Computed values

| Compound | Case | Functional | Remark | log10 k for the surface reaction of the adsorbed reactant (k in s⁻¹, 300 °C) | log10 k for the surface reaction of the adsorbed reactant (k in s⁻¹, 400 °C) |
|---|---|---|---|---|---|
| (101)-oriented alpha-cristobalite SiO$_2$ with a surface concentration of 4.9 NH$_2$/nm2 | reaction N-H* + WF6 → N-WF5* + HF (first ligand exchange), in-plane supercell area of 1.63 nm² | transition-state theory on rev-vdW-DF2//r2SCAN+rVV10 | r2SCAN+rVV10 missed its lab check on barriers; the products lie above the transition state; the surface is metastable, as it has a lower form | 7.5 | 8.3 |